Calculated properties

[r²SCAN+rVV10] MgRhH (space group I4/mmm): spin polarization of the current (negative for minority spin) = 0.0 %, rms Fermi velocity = 5.46 10⁵ m/s, smallest principal plasma frequency = 3.55 eV, ρ × λ = 20.0 10⁻¹⁶ Ω m², minimum ρλ over the transport axes = 18.6 10⁻¹⁶ Ω m², resistivity times electron mean free path along the axis where the product is largest = 20.8 10⁻¹⁶ Ω m²